NaLi3Nb4O12 in R3
functional: SevenNet-l3i5 (machine-learned potential)
Hill-averaged shear modulus GH: 37.73 GPa
Young's modulus (Voigt–Reuss–Hill average): 99.76 GPa
largest normal-mode wavenumber at the simulation cell's Brillouin-zone center: 865.3 1/cm
enthalpy of mixing ΔH_mix from the R3c end members LiNbO3 and NaNbO3: 11.33 meV/atom
Poisson's ratio (Voigt–Reuss–Hill average): 0.322
longitudinal sound speed in the polycrystalline material: 5.740 km/s

(0001) omega-phase Zr surface, film 14.5 angstroms in thickness
functional: r2SCAN meta-GGA
specific surface energy: 2.2 J/m²
lab value: Zr (α (hcp), P63/mmc): mean surface energy = 1.9 J/m²